Computed values

formula; space group; case; theory; remark; result
RhCaSb2; P4/nmm, No. 129; -; LDA; doubtful: it includes the strain energy of another functional's geometry; E_form -0.69 eV atom⁻¹
(110)-oriented Sn2PbSSe2 surface; I4/mmm, No. 139; 14.8 Å film; sX-LDA; -; electron affinity 3.91 eV
(010)-oriented Al2MoTi surface; Imm2, No. 44; 10.5 Å film; HSE03; -; theoretical Eg 0.00 eV
GaIn3Sr2O8; R-3m, No. 166; -; HSE06; -; "D_calc 5.917 g/cm^3; average nearest-neighbor distance 2.134 Å; unit-cell edge length a 6.654 Å; c-axis length 15.75 Å; In–neighbour distance averaged over the 6 closest atoms 2.199 Å; Ga–neighbour distance averaged over the 6 closest atoms 2.058 Å"
Pd3InSn2; Cmcm; (110) surface, 12.2 Å film; r2SCAN; -; WF 4.36 eV
Rh2Nb2AsP; P2_1/m, No. 11; -; r2SCAN; -; volume per atom 14.8 Å³ per atom
AsS2; P2_1, No. 4; -; DD-PBE0; -; "theoretical widest band gap in the vicinity of the Fermi level 2.083 eV; theoretical energy of the lowest unoccupied state relative to the highest occupied state 2.083 eV"
Ta3S5; P1, No. 1; Cl_S (site 10 of 10), 5% Cl; HSE06; -; theoretical energy of the lowest unoccupied state relative to the highest occupied state 0.000 eV